r²SCAN+rVV10 with HSE06 band edges predicts that the cubic YPt2(110)/cubic GaSb(110) interface (remark: this method failed a lab check: a barrier's change between two metals on one substrate) has an electron barrier of 0.600 eV and a hole barrier of 0.0148 eV.
r²SCAN+rVV10 with HSE06 band edges gives the rhombohedral Bi3Se4(0001)/rhombohedral Al2O3(0001) interface (remark: this method failed a lab check: a barrier's change between two metals on one substrate) an electron barrier of 6.26 eV and a hole barrier of 1.93 eV.